1. Q³ α-cristobalite SiO2(101) surface (4.9 SiOH nm⁻²), band of the O-H stretch of OH bonded to Zn (one mode per cell) at the reacting site before the step Zn-O-H* + HfCl4 → Zn-O-HfCl3* + HCl (earlier: ZnMe2 binds at O-H and loses Me as CH4, then H2O replaces the grafted group's Me with OH, releasing CH4), A_cell = 1.6 nm²: GGA-PBEsol (remark: not checked against measurements; rough, from few k-points) sum of the two in-plane components of the infrared intensity per cell 51 km/mol